[PBEsol] (001)-oriented rutile MoO2 surface [P42/mnm], t_film = 6.4 Å: work function = 4.51 eV; vs observed: MoO2 (P21/c): work function = 5.9 eV (photoemission spectroscopy)
[LDA] InP, (001) film, about 14 Å thick: work function = 4.95 eV
[PBEsol+D3(BJ)] LaI2 [I4/mmm], free-standing 2D crystal, 2 monolayers: work function = 3.90 eV
[revPBE] In [Im-3m], (001) surface, 11.5 Å film: work function = 3.66 eV; vs observed: In (I4/mmm): work function = 4.02 eV
[PBEsol] HfWO4, slab model of the (010) surface, ~10 Å slab cut parallel to the {110} planes of the tetragonal parent structure: work function = 3.40 eV
[LDA] (110)-oriented HfTaB2 surface [P4/mmm], t_film = 4.7 Å: work function = 4.93 eV
[PBEsol] TiSe2, point defect V_Se⁰ in a sheet, 36-atom simulation cell: work function = 5.21 eV
[PBE] (100)-oriented SrNi2Ge2 surface [I4/mmm], t_film = 4.2 Å: work function = 3.64 eV
[PBEsol] GeIn2Te4, I substituting for Te (3-fold site) in a sheet, 1 in 16 (remark: doubtful): work function = 5.04 eV
[r2SCAN] (001)-oriented HfPdSi surface [Pnma], t_film = 11.3 Å: work function = 3.86 eV
[vdW-DF2] (100)-oriented α-WP2 surface, t_film = 3.7 Å: work function = 4.67 eV
[rev-vdW-DF2] GeBi2Te4 [R3m], sheet, 2 layers (remark: doubtful): work function = 5.44 eV
[PBE] AuAg, slab model of the (11-20) surface, ~7 Å thick, outermost Ag replaced by Cu: work function = 4.83 eV
[r2SCAN] (10-10)-oriented CoAl surface [R-3m], t_film = 4.6 Å (remark: doubtful): work function = 4.26 eV
[PBE] (10-10)-oriented Zr2AlN MAX phase surface, t_film = 5.6 Å: work function = 4.06 eV
[PBE+D3(BJ)] ScSbSe2Te [R3m], free-standing 2D crystal, 2 monolayers (remark: doubtful): work function = 6.07 eV
[LDA] (110)-oriented Nb2TaCN2 surface [I4mm], t_film = 6.6 Å: work function = 3.72 eV
[r2SCAN] (101)-oriented CaFe2P2 surface [I4/mmm], t_film = 3.6 Å (remark: doubtful): work function = 4.64 eV
[LDA] (110)-oriented L10 NiCu surface, t_film = 7.0 Å: work function = 5.21 eV
[PBEsol] (11-20)-oriented MnFeNi surface [P3m1], t_film = 3.6 Å (remark: doubtful): work function = 4.55 eV
[r2SCAN] MnFeSSe [Pmm2], free-standing 2D crystal, 2 monolayers (remark: doubtful: the cells may be in different spin or electronic states, so their differences needn't come from the stated change): work function = 5.12 eV
[PBE] Nb2Se3 [P21/m], (010) surface, 3.4 Å film: work function = 4.64 eV
[PBEsol] (110)-oriented SnGeSb2 surface [I-42d], t_film = 8.6 Å: work function = 4.29 eV
[PBEsol] (010)-oriented W3GeSi5 surface [Fmm2], t_film = 20.5 Å: work function = 4.42 eV